Simulation summary

LAK on r2SCAN+rVV10 geometries gives 2H-WS₂ (space group P63/mmc) with Br replacing 1% of the S atoms (3.7×10²⁰ cm⁻³) (layered bulk, neutral dopants in a periodic supercell, undoped r2SCAN+rVV10 lattice parameters, without SOC) (remark: not checked against measurements; its carriers are neither clearly free nor bound) a ΔEV on doping (host-core aligned) of -0.015 eV, a Bloch character retained by the valence band edge of 99 %, a Br contribution to the valence band maximum of 0.1 % and a VBM exchange splitting ΔEex (minority − majority) of 0.015 eV.
r²SCAN gives ZnO (P63mc) with Ti on 2.78% of the Zn sites (1.2×10²¹ cm⁻³) (periodic array of neutral dopants, at the undoped r2SCAN lattice, no spin-orbit coupling) (remark: not checked against measurements) a ΔEV on doping (host-core aligned) of -0.009 eV, a Bloch character retained by the valence band edge of 81 %, a Ti contribution to the valence band maximum of 0.1 %, a host-core-aligned shift of the conduction band minimum (CBM) with doping of -0.029 eV, a retained spectral weight at the conduction band minimum (CBM) of 98 % and a titanium character of the conduction band edge of 0.8 %.
r²SCAN predicts that Ti-doped InGaZnO₄ (R3m, 6.25% of Ga sites, 7.7×10²⁰ cm⁻³) (Ga and Zn on separate crystal planes, periodically arranged neutral dopants, cell fixed to the undoped r2SCAN one, spin-orbit interaction omitted) (remark: not checked against measurements) has a ΔEV on doping (host-core aligned) of -0.034 eV, a Bloch character retained by the valence band edge of 96 %, a Ti contribution to the valence band maximum of 0.2 %, a host-core-aligned shift of the conduction band minimum (CBM) with doping of 0.039 eV, a retained spectral weight at the conduction band minimum (CBM) of 98 % and a titanium character of the conduction band edge of 0.4 %.
TASK on r2SCAN geometries gives bulk GaAs (F-43m) in which Al substitutes for 6.25% of the Ga (N_Al = 1.4×10²¹ cm⁻³) (neutral dopants on a regular lattice, r2SCAN cell of the dopant-free crystal, SOC off) (remark: not checked against measurements) a ΔEV on doping (host-core aligned) of -0.029 eV, a Bloch character retained by the valence band edge of 99 %, an Al contribution to the valence band maximum of 0.8 %, a host-core-aligned shift of the conduction band minimum (CBM) with doping of 0.087 eV, a retained spectral weight at the conduction band minimum (CBM) of 98 % and an aluminum character of the conduction band edge of 1.1 %.
LAK on r2SCAN+rVV10 geometries gives P-doped 2H-WSe₂ (P63/mmc, 6.25% of Se sites substituted, 2.0×10²¹ cm⁻³) (layered bulk, neutral dopants in a periodic supercell, undoped r2SCAN+rVV10 lattice parameters, without SOC) (remark: not checked against measurements) a ΔEV on doping (host-core aligned) of 0.352 eV, a Bloch character retained by the valence band edge of 78 %, a P contribution to the valence band maximum of 13 %, a host-core-aligned shift of the conduction band minimum (CBM) with doping of 0.076 eV, a retained spectral weight at the conduction band minimum (CBM) of 95 % and a phosphorus character of the conduction band edge of 0.8 %.
LAK on r2SCAN geometries gives InGaZnO4 (R3m) with Sn on 25% of the Zn sites (3.1×10²¹ cm⁻³) (crystal with Ga and Zn in separate layers, periodic array of neutral dopants, at the undoped r2SCAN lattice, no spin-orbit coupling) (remark: not checked against measurements) a ΔEV on doping (host-core aligned) of -0.404 eV, a Bloch character retained by the valence band edge of 71 % and a Sn contribution to the valence band maximum of 0.5 %.
r²SCAN predicts that SiGe (F-43m) with In replacing 3.7% of the Ge atoms (8.7×10²⁰ cm⁻³) (ordered alloy, periodically repeated neutral dopants, lattice constants fixed at the undoped r2SCAN values, no SOC) (remark: not checked against measurements) has a ΔEV on doping (host-core aligned) of 0.225 eV, a Bloch character retained by the valence band edge of 83 %, an In contribution to the valence band maximum of 8.8 %, a host-core-aligned shift of the conduction band minimum (CBM) with doping of 0.063 eV, a retained spectral weight at the conduction band minimum (CBM) of 97 % and an indium character of the conduction band edge of 1.7 %.
r²SCAN gives Si₃Ge (space group P-4m2) with 4.17% of the Si atoms replaced by Al (1.5×10²¹ cm⁻³) (ordered alloy, periodic array of neutral dopants, site beside 2 Si and 2 Ge, at the undoped r2SCAN lattice, site symmetry mm2, no spin-orbit coupling) (remark: not checked against measurements; another form is close in energy, and other methods may prefer it) a ΔEV on doping (host-core aligned) of 0.181 eV, a Bloch character retained by the valence band edge of 94 %, an Al contribution to the valence band maximum of 3.8 %, a host-core-aligned shift of the conduction band minimum (CBM) with doping of 0.094 eV, a retained spectral weight at the conduction band minimum (CBM) of 98 % and an aluminum character of the conduction band edge of 2.3 %.
r²SCAN predicts that GaAs (F-43m) with Si on 1.56% of the Ga sites (3.4×10²⁰ cm⁻³) (periodic array of neutral dopants, at the undoped r2SCAN lattice, no spin-orbit coupling) (remark: not checked against measurements) has a ΔEV on doping (host-core aligned) of -0.028 eV, a Bloch character retained by the valence band edge of 99 %, a Si contribution to the valence band maximum of 0.1 %, a host-core-aligned shift of the conduction band minimum (CBM) with doping of -0.062 eV, a retained spectral weight at the conduction band minimum (CBM) of 94 % and a silicon character of the conduction band edge of 2.2 %.
r²SCAN predicts that ZnO (P63mc) with Sb on 6.25% of the Zn sites (2.6×10²¹ cm⁻³) (periodic array of neutral dopants, at the undoped r2SCAN lattice, site symmetry 1, no spin-orbit coupling) (remark: not checked against measurements; another form is close in energy, and other methods may prefer it) has a ΔEV on doping (host-core aligned) of -0.006 eV, a Bloch character retained by the valence band edge of 71 %, a Sb contribution to the valence band maximum of 0.5 %, a host-core-aligned shift of the conduction band minimum (CBM) with doping of 0.685 eV, a retained spectral weight at the conduction band minimum (CBM) of 65 % and an antimony character of the conduction band edge of 13 %.
r²SCAN gives rhombohedral InGaZnO₄ (R3m) with Tl substituting for 25% of the Ga (3.1×10²¹ dopants per cm³) (Ga and Zn on separate crystal planes, periodically arranged neutral dopants, cell fixed to the undoped r2SCAN one, spin-orbit interaction omitted) (remark: not checked against measurements) a ΔEV on doping (host-core aligned) of 0.031 eV, a Bloch character retained by the valence band edge of 94 %, a Tl contribution to the valence band maximum of 0.3 %, a host-core-aligned shift of the conduction band minimum (CBM) with doping of -0.325 eV, a retained spectral weight at the conduction band minimum (CBM) of 95 % and a thallium character of the conduction band edge of 14 %.
HSE06 on r2SCAN geometries gives Ga-site-doped GaN (P63mc, [Mg]/([Mg]+[Ga]) = 6.25%, N_Mg = 2.7×10²¹ cm⁻³) (neutral dopants on a regular lattice, r2SCAN cell of the dopant-free crystal, SOC off) (remark: not checked against measurements) a ΔEV on doping (host-core aligned) of 0.202 eV, a Bloch character retained by the valence band edge of 72 %, a Mg contribution to the valence band maximum of 1.1 %, a VBM exchange splitting ΔEex (minority − majority) of 0.442 eV, a host-core-aligned shift of the conduction band minimum (CBM) with doping of 0.150 eV and a retained spectral weight at the conduction band minimum (CBM) of 98 %.
LAK on r2SCAN geometries predicts that Ti-doped InGaZnO₄ (R3m, 4% of Ga sites, 4.9×10²⁰ cm⁻³) (Ga and Zn on separate crystal planes, periodically arranged neutral dopants, cell fixed to the undoped r2SCAN one, spin-orbit interaction omitted) (remark: not checked against measurements) has a ΔEV on doping (host-core aligned) of -0.020 eV, a Bloch character retained by the valence band edge of 96 %, a Ti contribution to the valence band maximum of 0.1 %, a host-core-aligned shift of the conduction band minimum (CBM) with doping of 0.027 eV, a retained spectral weight at the conduction band minimum (CBM) of 99 % and a titanium character of the conduction band edge of 0.3 %.
LAK on r2SCAN geometries gives In2O3 (Ia-3) with Cl on 4.17% of the O sites (1.9×10²¹ cm⁻³) (periodic array of neutral dopants, at the undoped r2SCAN lattice, no spin-orbit coupling) (remark: not checked against measurements) a ΔEV on doping (host-core aligned) of -0.064 eV, a Bloch character retained by the valence band edge of 94 %, a Cl contribution to the valence band maximum of 1.3 %, a host-core-aligned shift of the conduction band minimum (CBM) with doping of 0.004 eV, a retained spectral weight at the conduction band minimum (CBM) of 97 % and a chlorine character of the conduction band edge of 1.6 %.
TASK on r2SCAN geometries predicts that ZnO (space group P6_3mc) doped with 8.8×10²⁰ cm⁻³ of Ge replacing 2.08% of the Zn atoms (neutral dopants on a regular lattice, r2SCAN cell of the dopant-free crystal, SOC off) (remark: not checked against measurements) has a ΔEV on doping (host-core aligned) of -0.022 eV, a Bloch character retained by the valence band edge of 90 %, a Ge contribution to the valence band maximum of 0.0 %, a host-core-aligned shift of the conduction band minimum (CBM) with doping of -0.212 eV, a retained spectral weight at the conduction band minimum (CBM) of 96 % and a germanium character of the conduction band edge of 3.3 %.
r²SCAN gives InGaZnO4 (R3m) with Ti on 11.1% of the Ga sites (1.4×10²¹ cm⁻³) (crystal with Ga and Zn in separate layers, periodic array of neutral dopants, at the undoped r2SCAN lattice, no spin-orbit coupling) (remark: not checked against measurements) a ΔEV on doping (host-core aligned) of -0.073 eV, a Bloch character retained by the valence band edge of 97 %, a Ti contribution to the valence band maximum of 0.4 %, a host-core-aligned shift of the conduction band minimum (CBM) with doping of 0.073 eV, a retained spectral weight at the conduction band minimum (CBM) of 97 % and a titanium character of the conduction band edge of 0.7 %.
TASK on r2SCAN geometries predicts that As-doped 3C-SiC (F-43m, 7.6×10²⁰ cm⁻³, 1.56% of C sites substituted) (neutral dopants on a regular lattice, r2SCAN cell of the dopant-free crystal, SOC off) (remark: not checked against measurements) has a ΔEV on doping (host-core aligned) of 0.027 eV, a Bloch character retained by the valence band edge of 94 %, an As contribution to the valence band maximum of 4.4 %, a host-core-aligned shift of the conduction band minimum (CBM) with doping of -0.080 eV, a retained spectral weight at the conduction band minimum (CBM) of 99 % and an arsenic character of the conduction band edge of 1.4 %.
LAK on r2SCAN geometries gives SnO2 (P42/mnm) with W on 3.12% of the Sn sites (8.6×10²⁰ cm⁻³) (periodic array of neutral dopants, at the undoped r2SCAN lattice, no spin-orbit coupling) (remark: not checked against measurements) a ΔEV on doping (host-core aligned) of -0.034 eV, a Bloch character retained by the valence band edge of 98 %, a W contribution to the valence band maximum of 0.0 %, a VBM exchange splitting ΔEex (minority − majority) of -0.001 eV, a host-core-aligned shift of the conduction band minimum (CBM) with doping of 0.048 eV and a retained spectral weight at the conduction band minimum (CBM) of 96 %.
HSE06 on r2SCAN geometries predicts that Si₃Ge (space group P-4m2) with 12.5% of the Ge atoms replaced by Sb (1.5×10²¹ cm⁻³) (ordered alloy, periodically repeated neutral dopants, lattice constants fixed at the undoped r2SCAN values, no SOC) (remark: not checked against measurements) has a ΔEV on doping (host-core aligned) of -0.080 eV, a Bloch character retained by the valence band edge of 99 %, a Sb contribution to the valence band maximum of 5.8 %, a host-core-aligned shift of the conduction band minimum (CBM) with doping of -0.269 eV, a retained spectral weight at the conduction band minimum (CBM) of 93 % and an antimony character of the conduction band edge of 10 %.
LAK on r2SCAN geometries gives rhombohedral InGaZnO₄ (R3m) with F substituting for 2.78% of the O (1.4×10²¹ dopants per cm³) (crystal with Ga and Zn in separate layers, periodic array of neutral dopants, site beside 1 Ga and 3 Zn, at the undoped r2SCAN lattice, site symmetry m, no spin-orbit coupling) (remark: not checked against measurements; another form is close in energy, and other methods may prefer it) a ΔEV on doping (host-core aligned) of -0.110 eV, a Bloch character retained by the valence band edge of 86 %, a F contribution to the valence band maximum of 0.4 %, a host-core-aligned shift of the conduction band minimum (CBM) with doping of -0.075 eV, a retained spectral weight at the conduction band minimum (CBM) of 99 % and a fluorine character of the conduction band edge of 0.4 %.
TASK on r2SCAN geometries predicts that diamond-structure Ge (Fd-3m) in which In replaces 0.781% of the atoms (N_In = 3.4×10²⁰ cm⁻³) (regularly spaced neutral dopants, constrained to the pristine r2SCAN cell, no SO coupling, CBM assigned to the L point) (remark: not checked against measurements) has a ΔEV on doping (host-core aligned) of 0.087 eV, a Bloch character retained by the valence band edge of 94 %, an In contribution to the valence band maximum of 2.5 %, a host-core-aligned shift of the conduction band minimum (CBM) with doping of 0.028 eV, a retained spectral weight at the conduction band minimum (CBM) of 97 % and an indium character of the conduction band edge of 0.2 %.
LAK on r2SCAN geometries gives GaAs (F-43m) with Be replacing 1.56% of the Ga atoms (3.4×10²⁰ cm⁻³) (neutral dopants on a regular lattice, r2SCAN cell of the dopant-free crystal, SOC off) (remark: not checked against measurements) a ΔEV on doping (host-core aligned) of 0.031 eV, a Bloch character retained by the valence band edge of 99 %, a Be contribution to the valence band maximum of 0.4 %, a host-core-aligned shift of the conduction band minimum (CBM) with doping of 0.033 eV, a retained spectral weight at the conduction band minimum (CBM) of 99 % and a beryllium character of the conduction band edge of 0.2 %.
HSE06 on r2SCAN geometries predicts that InAs (F-43m) with Tl replacing 3.12% of the In atoms (5.6×10²⁰ cm⁻³) (periodically repeated neutral impurity, at the pure host's r2SCAN+rVV10 lattice constants, SOC not included) (remark: not checked against measurements) has a ΔEV on doping (host-core aligned) of 0.015 eV, a Bloch character retained by the valence band edge of 100 %, a Tl contribution to the valence band maximum of 1.0 %, a host-core-aligned shift of the conduction band minimum (CBM) with doping of -0.038 eV, a retained spectral weight at the conduction band minimum (CBM) of 99 % and a thallium character of the conduction band edge of 2.4 %.
TASK on r2SCAN geometries predicts that SiGe (F-43m) with Al replacing 1.56% of the Si atoms (3.7×10²⁰ cm⁻³) (ordered alloy, periodically repeated neutral dopants, lattice constants fixed at the undoped r2SCAN values, no SOC) (remark: not checked against measurements) has a ΔEV on doping (host-core aligned) of 0.064 eV, a Bloch character retained by the valence band edge of 97 %, an Al contribution to the valence band maximum of 1.2 %, a host-core-aligned shift of the conduction band minimum (CBM) with doping of 0.028 eV, a retained spectral weight at the conduction band minimum (CBM) of 99 % and an aluminum character of the conduction band edge of 0.2 %.
HSE06 on r2SCAN geometries gives heavily Al-doped 4H-SiC (P6_3mc) with 2.78% substitution on the C sublattice (1.3×10²¹ cm⁻³) (neutral dopant in a periodic supercell, quasi-cubic site with 4 Si neighbors, undoped r2SCAN lattice parameters, 3m site symmetry, without SOC) (remark: not checked against measurements; another form is close in energy, and other methods may prefer it) a ΔEV on doping (host-core aligned) of -0.172 eV, a Bloch character retained by the valence band edge of 78 %, an Al contribution to the valence band maximum of 0.5 %, a VBM exchange splitting ΔEex (minority − majority) of 0.018 eV, a host-core-aligned shift of the conduction band minimum (CBM) with doping of 0.076 eV and a retained spectral weight at the conduction band minimum (CBM) of 94 %.
TASK on r2SCAN geometries predicts that Hf-doped InGaZnO₄ (R3m, 6.25% of Ga sites, 7.7×10²⁰ cm⁻³) (Ga and Zn on separate crystal planes, periodically arranged neutral dopants, cell fixed to the undoped r2SCAN one, spin-orbit interaction omitted) (remark: not checked against measurements) has a ΔEV on doping (host-core aligned) of -0.030 eV, a Bloch character retained by the valence band edge of 96 %, a Hf contribution to the valence band maximum of 0.1 %, a host-core-aligned shift of the conduction band minimum (CBM) with doping of -0.006 eV, a retained spectral weight at the conduction band minimum (CBM) of 99 % and a hafnium character of the conduction band edge of 0.7 %.
r²SCAN gives InAs (F-43m) with Mg replacing 3.12% of the In atoms (5.6×10²⁰ cm⁻³) (periodically repeated neutral impurity, at the pure host's r2SCAN+rVV10 lattice constants, SOC not included) (remark: not checked against measurements) a ΔEV on doping (host-core aligned) of 0.026 eV, a Bloch character retained by the valence band edge of 99 %, a Mg contribution to the valence band maximum of 0.2 %, a host-core-aligned shift of the conduction band minimum (CBM) with doping of 0.101 eV, a retained spectral weight at the conduction band minimum (CBM) of 97 % and a magnesium character of the conduction band edge of 0.4 %.
TASK on r2SCAN geometries gives SiGe (F-43m) with B replacing 3.7% of the Si atoms (8.7×10²⁰ cm⁻³) (ordered alloy, periodically repeated neutral dopants, lattice constants fixed at the undoped r2SCAN values, no SOC) (remark: not checked against measurements) a ΔEV on doping (host-core aligned) of 0.095 eV, a Bloch character retained by the valence band edge of 99 %, a B contribution to the valence band maximum of 1.9 %, a host-core-aligned shift of the conduction band minimum (CBM) with doping of 0.072 eV, a retained spectral weight at the conduction band minimum (CBM) of 99 % and a boron character of the conduction band edge of 0.9 %.
LAK on r2SCAN geometries predicts that ZnO (space group P6_3mc) doped with 8.8×10²⁰ cm⁻³ of Zr replacing 2.08% of the Zn atoms (neutral dopants on a regular lattice, r2SCAN cell of the dopant-free crystal, SOC off) (remark: not checked against measurements) has a ΔEV on doping (host-core aligned) of -0.010 eV, a Bloch character retained by the valence band edge of 86 %, a Zr contribution to the valence band maximum of 0.1 %, a host-core-aligned shift of the conduction band minimum (CBM) with doping of -0.016 eV, a retained spectral weight at the conduction band minimum (CBM) of 98 % and a zirconium character of the conduction band edge of 0.8 %.
TASK on r2SCAN geometries predicts that heavily N-doped 4H-SiC (P6_3mc) with 2.08% substitution on the Si sublattice (1.0×10²¹ cm⁻³) (periodic neutral impurity centers of 3m symmetry, hexagonal site with a first shell of 4 C, pristine r2SCAN lattice vectors, non-SOC calculation) (remark: not checked against measurements; another form is close in energy, and other methods may prefer it) has a ΔEV on doping (host-core aligned) of -0.007 eV, a Bloch character retained by the valence band edge of 97 %, a N contribution to the valence band maximum of 0.3 %, a VBM exchange splitting ΔEex (minority − majority) of 0.023 eV, a host-core-aligned shift of the conduction band minimum (CBM) with doping of 0.052 eV and a retained spectral weight at the conduction band minimum (CBM) of 95 %.
LAK on r2SCAN+rVV10 geometries gives 2H-MoSe₂ (space group P63/mmc) with As replacing 1.56% of the Se atoms (5.0×10²⁰ cm⁻³) (layered bulk, neutral dopants in a periodic supercell, undoped r2SCAN+rVV10 lattice parameters, without SOC) (remark: not checked against measurements) a ΔEV on doping (host-core aligned) of 0.062 eV, a Bloch character retained by the valence band edge of 96 %, an As contribution to the valence band maximum of 2.0 %, a host-core-aligned shift of the conduction band minimum (CBM) with doping of 0.021 eV, a retained spectral weight at the conduction band minimum (CBM) of 99 % and an arsenic character of the conduction band edge of 0.2 %.
LAK on r2SCAN geometries predicts that Al-doped Si₃Ge (P-4m2, 2.08% of Si sites substituted, 7.5×10²⁰ cm⁻³) (ordered alloy, periodic array of neutral dopants, site beside 2 Si and 2 Ge, at the undoped r2SCAN lattice, site symmetry mm2, no spin-orbit coupling) (remark: not checked against measurements; another form is close in energy, and other methods may prefer it) has a ΔEV on doping (host-core aligned) of 0.110 eV, a Bloch character retained by the valence band edge of 96 %, an Al contribution to the valence band maximum of 2.4 %, a host-core-aligned shift of the conduction band minimum (CBM) with doping of 0.055 eV, a retained spectral weight at the conduction band minimum (CBM) of 98 % and an aluminum character of the conduction band edge of 0.8 %.